* MgScGaO4 (Imma), at 600 K: r2SCAN frequency at which the normalised accumulated lattice thermal conductivity for 100 nm crystallites reaches 50% 115 cm-1, frequency at which the normalised accumulated lattice thermal conductivity for 100 nm crystallites reaches 90% 295 cm-1
* barium lanthanum cobalt sulfide (BaLa2CoS5) (#140), 300 K: r2SCAN percentage ratio of third-order to harmonic forces under classical thermal sampling 18, percentage of the inverse lifetime of heat-carrying phonons due to four-phonon collisions 8, wave-like tunneling share of κ_L in percent 15
* Hf2N2Se (P63/mmc): HSE06 + spin-orbit coupling intrinsic carrier conc. (T = 900 K) 1e+16 per cm³
* double perovskite Ca2ScNbO6: r2SCAN Ca a-axis RMS displacement at 298 K 0.083 angstrom, √⟨u_b²⟩ of Ca at 298 K 0.080 angstrom, root mean square atomic displacement (Ca, ∥ c, 298 K) 0.088 angstrom, Sc a-axis RMS displacement at 298 K 0.064 angstrom, √⟨u_b²⟩ of Sc at 298 K 0.062 angstrom, root mean square atomic displacement (Sc, ∥ c, 298 K) 0.065 angstrom
* Ag2Te2O7 (Imma): r2SCAN + spin-orbit coupling (remark: The undoped crystal's own electrons and holes change the coefficient by 10 μV/K or more up to 10²¹ per cm³ at 300 K, up to 10²¹ at 600 K and up to 10²¹ at 900 K, and the second set's often at heavier doping and lower temperature too. Those values, of which some even have their sign reversed, hang on the overlap, and on giving electrons and holes the same relaxation time. r2SCAN can close a real gap. HSE06 gives these bands a gap of 0.65 eV; The holes are so heavy that they may hop rather than move in bands, which the calculation assumes) Seebeck coefficient at zero doping and 300 K with 1/τ(E) ∝ DOS(E) -124 uV/K, Seebeck coefficient at zero doping and 600 K with 1/τ(E) ∝ DOS(E) -107 uV/K, Seebeck coefficient at zero doping and 900 K with 1/τ(E) ∝ DOS(E) -97 uV/K
* Li2B10H10 (P6422), holes: r2SCAN + spin-orbit coupling (remark: The holes are so heavy that they may hop rather than move in bands, which the calculation assumes) absolute Seebeck coefficient S(T = 900 K) at doping level N = 1e+18 cm⁻³ 901 uV/K, absolute Seebeck coefficient S(T = 900 K) at doping level N = 1e+19 cm⁻³ 703 uV/K, absolute Seebeck coefficient S(T = 900 K) at doping level N = 1e+20 cm⁻³ 504 uV/K, absolute Seebeck coefficient S(T = 900 K) at doping level N = 1e+21 cm⁻³ 304 uV/K
* SrAl2Se2S2 (Cccm): r2SCAN+rVV10 Sr RMS displacement per axis at 0 K 0.047 angstrom, Al RMS displacement per axis at 0 K 0.052 angstrom, Se RMS displacement per axis at 0 K 0.044 angstrom, S RMS displacement per axis at 0 K 0.054 angstrom
* Zr2TiNi3PdAs4 (#6), holes: r2SCAN + spin-orbit coupling (remark: The undoped crystal's own electrons and holes change the coefficient by 10 μV/K or more up to 10²⁰ per cm³ at 300 K, up to 10²¹ at 600 K and up to 10²¹ at 900 K, and the second set's often at heavier doping and lower temperature too. Those values, of which some even have their sign reversed, hang on the overlap, and on giving electrons and holes the same relaxation time. r2SCAN can close a real gap. HSE06 gives these bands no gap) absolute Seebeck coefficient S(T = 300 K) at doping level N = 1e+18 cm⁻³ -3 uV/K, absolute Seebeck coefficient S(T = 300 K) at doping level N = 1e+19 cm⁻³ -3 uV/K, absolute Seebeck coefficient S(T = 300 K) at doping level N = 1e+20 cm⁻³ 5 uV/K, absolute Seebeck coefficient S(T = 300 K) at doping level N = 1e+21 cm⁻³ 34 uV/K
* Ba2AlSbO6 (#225), holes: r2SCAN + spin-orbit coupling maximum power factor divided by relaxation time at 300 K 33 ×10¹⁰ W/(m K² s), maximum power factor divided by relaxation time at 600 K 58 ×10¹⁰ W/(m K² s), maximum power factor divided by relaxation time at 900 K 72 ×10¹⁰ W/(m K² s)
* Ag2PdPt3S8 (P2/m): r2SCAN Ag RMS displacement per axis at 0 K 0.047 angstrom, Pd RMS displacement per axis at 0 K 0.033 angstrom, Pt RMS displacement per axis at 0 K 0.029 angstrom, S RMS displacement per axis at 0 K 0.047 angstrom
* hexagonal Gd2O3 (P-3m1), O 1s core level: HSE06 binding energy relative to the valence band maximum 526.12 eV
* monoclinic wolframite-type copper tungstate, 600 K: r2SCAN lattice component of thermal conductivity (κ_l) 3.5 W m⁻¹ K⁻¹, k_L (no isotope scattering) 3.5 W m⁻¹ K⁻¹, lattice thermal conductivity of a polycrystal with 100 nm grains 3.0 W m⁻¹ K⁻¹, phonon thermal diffusivity 1.0 mm²/s, volumetric heat capacity at constant volume 3.49 MJ/(m³ K), anharmonic phonon linewidth as a percentage of phonon frequency (weighted by heat capacity) 4.0
* Zn2Sn2AsP3 (C2): HSE06 + spin-orbit coupling Seebeck coefficient at zero doping and T = 900 K -389 uV/K
* cadmium selenide (#160), 300 K: r2SCAN+rVV10 κ_L along a 5.0 W m⁻¹ K⁻¹, phonon thermal conductivity along b 5.0 W m⁻¹ K⁻¹, lattice thermal conductivity along the c axis 5.5 W m⁻¹ K⁻¹; vs lab value: CdSe (hexagonal, P63mc): thermal conductivity 6.9 W/(m K) (single crystal, along c); CdSe (hexagonal, point group 6mm, P63mc): thermal conductivity 6.2 W/(m K) (single crystal, in the basal plane, 293 K)
* Y2Mo3O12 (Pba2): r2SCAN (remark: without LO-TO splitting) highest-frequency Γ mode without LO–TO splitting 998 cm-1
* Y-Nb-Pt-Sn compound YNbPt2Sn2 (#31), holes: r2SCAN + spin-orbit coupling (remark: The undoped crystal's own electrons and holes change the coefficient by 10 μV/K or more up to 10¹⁸ per cm³ at 600 K and up to 10¹⁹ at 900 K, and the second set's often at heavier doping and lower temperature too. Those values, of which some even have their sign reversed, hang on the gap, and on giving electrons and holes the same relaxation time. HSE06 gives these bands a gap of 0.93 eV) absolute Seebeck coefficient S(T = 300 K) at doping level N = 1e+18 cm⁻³ 554 uV/K, absolute Seebeck coefficient S(T = 300 K) at doping level N = 1e+19 cm⁻³ 356 uV/K, absolute Seebeck coefficient S(T = 300 K) at doping level N = 1e+20 cm⁻³ 164 uV/K, absolute Seebeck coefficient S(T = 300 K) at doping level N = 1e+21 cm⁻³ 37 uV/K